Calculated properties

ωB97X-D3(BJ) predicts that the transition state of the gas-phase reaction Si(CH3)2(N(CH3)2)2 + Si(OH)(NH2)3 → Si(CH3)2(N(CH3)2)(OSi(NH2)3) + HN(CH3)2 (singlet path; second reactant: a molecular model of a silanol on nitride; surface modeled: silicon nitride) has a H-N distance (forming bond) of 1.06 Å and a H-N Mayer bond order (forming bond) of 0.79.

rev-vdW-DF2 predicts that the band of the N-C stretch of CH2 bonded to C and N (mixed with the N-C stretch of CH3 bonded to N; skeletal bend at Hf bonded to Ge and three N; one mode per cell) at the reacting site after the step Ge-H* + Hf(NEtMe)4 → Ge-Hf(NEtMe)3* + HNEtMe on H-passivated Ge(100)-2×1 surface made up of H–Ge–Ge–H dimers (supercell cross-section 1.3 nm²) (remark: the product may have lower forms) has a mean length of the stretching bonds of 1.459 Å.

r²SCAN+rVV10 with PBEsol's Born charges and ε∞ gives rutile-structured TiO2 with 1 scandium substituted for titanium and 1 interstitially incorporated hydrogen per 16 formula units (lowest-energy arrangement identified, unstressed, P1, a ≤ b in the ideal rutile setting, single-domain constant-strain response at 0 K) (remark: this method missed its lab check; the rutile cell can't hold a distortion that may lower it; functionals disagree on how polar it is; the cell is polar, so this may be a frozen ferroelectric's response; undoped rutile TiO2 comes out much too soft) a mean static permittivity of 208, a static permittivity along a of 143, a static permittivity along b of 164 and a static permittivity along c of 319.

HSE06 on r²SCAN geometries predicts that an O atom (bonded to 4 In at 2.08 to 2.46 Å) in amorphous 2:1:2 indium-gallium-zinc oxide (non-defective cell, melt-quench realization 1) (remark: such values missed their lab check; a learned potential made the glass) has a quadrupole coupling C_Q of ¹⁷O of -3.53 MHz.

r²SCAN+rVV10 gives polar orthorhombic (Pca21) Hf0.5Zr0.5O2 with Y on 6.25% of the cation sites and compensating vacancies on 1.56% of the O sites ((001) thin film under +2% biaxial strain, one quasirandom Hf15Zr15Y2O63 supercell) (remark: not checked against measurements) a calculated band gap (counting any defect levels) of 3.8 eV.

rev-vdW-DF2 predicts that atomic H on F-precovered Ir(111) (7.8 F/nm²) (cell cross-section 1.03 nm^2) has a shortest bond from adsorbate H to surface Ir of 1.60 Å.

HSE06 predicts that a nearest-neighbor V_O–Al_Ga pair in ZnGaInO4 in P2/m (cation-ordered structure, O site coordinated by 1 Ga + 3 In (mean distance 2.15 Å), total magnetic moment 0 μB for q = +2 and 1 μB for q = +1) (remark: one charge is never the lowest (negative U); the pair isn't bound at some charges; such energies were too low in their lab check) has a vertical photoionization energy (electron release from charge +1) of 1.09 eV and a vertical emission energy if radiative (hole capture at charge +1) of 1.93 eV.

ωB97M-V//r²SCAN+rVV10 gives HfI4 adsorbed on monolayer MoS2 (freestanding) (molecular adsorption, coverage 0.72 nm⁻²) (remark: not checked against measurements) an adsorption energy (negative if bound) of -0.71 eV.

HSE06 on r²SCAN+rVV10 geometries predicts that wurtzite-structure GaN with 25% of its cation sites occupied by Sc ((0001) film under -3% biaxial strain, one quasirandom Ga36Sc12N48 supercell, lowest of the unconstrained polarization-reversal paths found, 48 f.u. reversed) (remark: not checked against measurements) has a switching barrier of 98.8 meV per formula unit.

ωB97M-V/C-PCM//B3LYP-D4 predicts that the wet-etch step in which H3PO4 in water breaks the Ga-As bond of the GaAs cluster model Ga(OH)2(H2O)-AsH2 (3 additional explicit water molecules, 1 M etchant, pathway in which the metal first binds the incoming group) (remark: this method missed its lab check; the metal has fewer neighbors than in many solids, so may react far more easily than its film; the metal may hold too few waters; ωB97M-V's barriers on metals are below measured ones) has a Gibbs energy barrier at 25 °C (largest rise from the reactants or any minimum reached first) of 81.9 kJ/mol and a log10 of the Eyring rate per bond in s⁻¹ (25 °C, 1 mol/L of etchant) of -1.6.

harmonic transition-state theory on RPBE//rev-vdW-DF2 gives Ta(cyclo[CCHCHCHCH])* dissociation on Si-terminated TaSi2(10-12) (forming Ta* + cyclo[CCHCHCHCH]*) a log10 of the forward rate constant in s⁻¹ (200 °C) of -19.1, a log10 of the forward rate constant in s⁻¹ (300 °C) of -13.4, a log10 of the forward rate constant in s⁻¹ (400 °C) of -9.3 and a log10 of the backward rate constant in s⁻¹ (300 °C, per site at unit coverages) of 4.6.

transition-state theory with Eckart tunneling on PBE0-D3(BJ)//ωB97X-D3(BJ) predicts that the reaction SiHCl3(g) + SiH4(g) → SiH3SiHCl2(g) + HCl(g) (remark: not checked against measurements) has a log10 of the rate constant in cm³ molecule⁻¹ s⁻¹ (100 °C, high-pressure limit) of -44.2, a log10 of the rate constant in cm³ molecule⁻¹ s⁻¹ (200 °C, high-pressure limit) of -37.5, a log10 of the rate constant in cm³ molecule⁻¹ s⁻¹ (300 °C, high-pressure limit) of -33.1 and a log10 of the rate constant in cm³ molecule⁻¹ s⁻¹ (400 °C, high-pressure limit) of -29.9.